Calculated properties

At the DFT-PBE level, tetragonal EuPd2Ge2 (P4/nmm) (+1.5% (110) biaxial strain) shows a lattice constant a of 4.356 Å, a lattice constant c of 10.44 Å, a density of 8.559 g/cm³, a mean distance to the nearest neighbour of 2.686 Å, a shortest distance from Eu to its first shell of neighbours of 3.261 Å and a longest distance from Eu to its first shell of neighbours of 3.424 Å.
At the LAK level, rhombohedral MnCdTe2 (R3m) (remark: not the ground state) shows a net moment of 1.2 μB per atom.
According to DFT-PBEsol, B4As3Sb (Cm) (-3% biaxial strain in the (001) plane) has an energy relative to the unstrained cell of 26.86 meV/atom and a mean in-plane stress, positive in tension of -10.17 GPa.
At the DFT-PBEsol level, orthorhombic iron(II) sulphate (Cmcm) (lattice fixed to that of FeSeO4) shows a calculated band gap of 0.0 eV.
According to LDA (VWN), L11 PtCu has a density of states within about 0.2 eV of the Fermi level of 0.442 states/eV per atom and a mean Fermi velocity of 7.258 10⁵ m/s.
According to DFT-PBE, trigonal CoNi2Si6 (P-3m1) has an energy of formation of -0.4 eV per atom.
According to DFT-PBEsol, rhombohedral ZrNiSi4 (R-3m) has a density of 4.710 g/cm³, a mean distance to the nearest neighbour of 2.372 Å, a lattice constant a of 3.676 Å, a lattice constant c of 23.70 Å and a mean distance from the Zr site to its 8 nearest neighbours of 2.761 Å.
According to GFN1-xTB (tight binding), triclinic Si9Ge3N16 (P1) (-0.5% (100) biaxial strain) has an energy relative to the unstrained cell of 0.567 meV/atom and a mean in-plane stress, positive in tension of -1.558 GPa.